First-principles data

HSE06 on r2SCAN geometries predicts that an In atom (bonded to 5 O and 1 H; to 5 O without the defect; 2.21 Å from the defect) at interstitial H (charge -1; as H on metal; nearest metals Ga at 1.6 Å, In at 2.2 Å, Zn at 3.5 Å, Zn at 3.8 Å and In at 4.0 Å) in a-InGaZnO4 (low density, 4.75 g/cc) (remark: such values missed their lab check, which had only other elements; a learned potential made the glass; usually not the lowest form at this charge) has a ¹¹⁵In NQCC (C_Q) of 230 MHz. HSE06 on r2SCAN geometries predicts that an In atom (neighbours O at 2.10, 2.10, 2.15 and 2.19 Å; H at 1.87 Å; nearest metal Zn at 2.92 Å; 1.87 Å from the defect) at interstitial H (charge -1; as H on metal; nearest metals In at 1.9 Å, In at 2.0 Å, In at 2.2 Å, In at 3.2 Å and Zn at 3.3 Å) in amorphous In-Zn oxide (In:Zn = 5:1) (remark: such values missed their lab check, which had only other elements; a learned potential made the glass; usually not the lowest form at this charge; the sign means little, as η is near 1) has a ¹¹⁵In NQCC (C_Q) of 176 MHz and an electric-field-gradient (EFG) asymmetry η of 0.96. r2SCAN meta-GGA predicts that an In atom (bonded to 5 O at 2.06 to 2.30 Å) in amorphous oxide of In and Ga in the atomic ratio 1:1 (quenched sample no. 2, free of defects) (remark: such values missed their lab check, which had only other elements; a learned potential made the glass) has a ¹¹⁵In NQCC (C_Q) of -308 MHz and an electric-field-gradient (EFG) asymmetry η of 0.69. HSE06 on r2SCAN geometries gives an In atom (bonded to 6 O at 2.10 to 2.30 Å) in In-Ga-Zn oxide (amorphous, 5:1:6 metal atomic ratio) (quenched sample no. 3, free of defects) (remark: such values missed their lab check, which had only other elements; a learned potential made the glass) a ¹¹⁵In NQCC (C_Q) of -93 MHz.